Computed values

r2SCAN+rVV10 run on trichlorosulfonium tetrachloroaluminate (AlSCl7) in Pc finished: main component Vzz of the EFG tensor at Al = 0.47 ×10²¹ V/m², Al quadrupolar asymmetry parameter ηQ = 0.67, modulus of the aluminum nuclear quadrupole coupling e²Qq/h = 1.67 MHz, highest nuclear quadrupole resonance frequency of aluminum = 0.466 MHz, main component Vzz of the EFG tensor at S = -15.8 ×10²¹ V/m², S quadrupolar asymmetry parameter ηQ = 0.07